With HSE, we obtain for the H_{i} defect in orthorhombic zirconia (ZrO2) (Pca21) (chemical potentials referenced to the elemental phases) (remark: a lower state may be missing; not checked against measurements) a formation energy ΔEf with the Fermi level at the center of the bandgap of 0.02 eV, a defect charge state q (EF at midgap) of 1 e, a formation energy in the +1 charge state with the Fermi level at the valence band maximum of -2.74 eV and a formation energy in the -1 charge state with the Fermi level at the valence band maximum of 5.23 eV.

Calculations on the Zn_{i} defect in β-silicon nitride (P63/m) (under the most favourable growth conditions for the dopant, Δμ_Zn = 0 eV relative to the elemental phase) with r2SCAN with HSE06 band edges (remark: a lower state may be missing; not checked against measurements) yield a formation energy ΔEf with the Fermi level at the center of the bandgap of 4.04 eV.

With rev-vdW-DF2 with HSE06 band edges, we obtain for the K_{Si} defect in sinoite (disilicon dinitride oxide) (chemical potentials referenced to the elemental phases) (remark: not converged with the cell's size; not checked against measurements) a formation energy ΔEf with the Fermi level at the center of the bandgap of 7.70 eV and a defect charge state q (EF at midgap) of -2 e.

With rev-vdW-DF2 with HSE06 band edges, we obtain for interstitial N in HfZrO4 (P21) (an ordered alloy, with the pure elements as reservoirs) (remark: a lower state may be missing; not checked against measurements) a formation energy ΔEf with the Fermi level at the center of the bandgap of 4.14 eV and a defect charge state q (EF at midgap) of -1 e.

Calculations on the Pb_{Si} defect in β-silicon carbide (chemical potentials referenced to the elemental phases) with HSE (remark: not checked against measurements) yield a formation energy ΔEf with the Fermi level at the center of the bandgap of 4.92 eV, a defect charge state q (EF at midgap) of 0.00 e and a formation energy in the 0 charge state with the Fermi level at the valence band maximum of 4.92 eV.

With HSE, we obtain for the Au_{Mo} defect in 2H-molybdenum disulfide (chemical potentials referenced to the elemental phases) (remark: a hybrid suits this metal reservoir poorly; not checked against measurements) a formation energy ΔEf with the Fermi level at the center of the bandgap of 7.37 eV, a defect charge state q (EF at midgap) of -1 e, a formation energy in the 0 charge state with the Fermi level at the valence band maximum of 7.39 eV and a formation energy in the -1 charge state with the Fermi level at the valence band maximum of 8.10 eV.

Calculations on the Cl_{i} defect in tetragonal barium titanate (chemical potentials referenced to the elemental phases) with rev-vdW-DF2 with HSE06 band edges (remark: the perfect host is probably unstable at 0 K; a lower state may be missing; the guest may have taken a host atom's site; not checked against measurements) yield a formation energy ΔEf with the Fermi level at the center of the bandgap of 3.38 eV and a defect charge state q (EF at midgap) of 1 e.

Calculations on the Li_{In} defect in zinc-blende indium arsenide (chemical potentials referenced to the elemental phases) with rev-vdW-DF2 with HSE06 band edges (remark: not checked against measurements) yield a formation energy ΔEf with the Fermi level at the center of the bandgap of 0.92 eV and a defect charge state q (EF at midgap) of -2 e.

With rev-vdW-DF2 with HSE06 band edges, we obtain for the B_{Ge} defect in α-quartz germanium dioxide (chemical potentials referenced to the elemental phases) (remark: not checked against measurements) a formation energy ΔEf with the Fermi level at the center of the bandgap of -0.05 eV and a defect charge state q (EF at midgap) of -1 e.

Calculations on the C_{Se} defect in 2H-tungsten diselenide (chemical potentials referenced to the elemental phases) with rev-vdW-DF2 with HSE06 band edges (remark: not checked against measurements) yield a formation energy ΔEf with the Fermi level at the center of the bandgap of 3.04 eV and a defect charge state q (EF at midgap) of 0.00 e.

With r2SCAN+rVV10 with HSE06 band edges, we obtain for the Ta_{Cd} defect in wurtzite cadmium sulfide (chemical potentials referenced to the elemental phases) (remark: not checked against measurements) a formation energy ΔEf with the Fermi level at the center of the bandgap of 0.65 eV and a defect charge state q (EF at midgap) of 2 e.

Calculations on Ge on Sb's site in zinc-blende InSb (F-43m) (with the pure elements as reservoirs) with HSE (remark: an unsure finite-size correction; not checked against measurements) yield a formation energy ΔEf with the Fermi level at the center of the bandgap of 0.91 eV, a defect charge state q (EF at midgap) of -1 e and a formation energy in the -1 charge state with the Fermi level at the valence band maximum of 1.09 eV.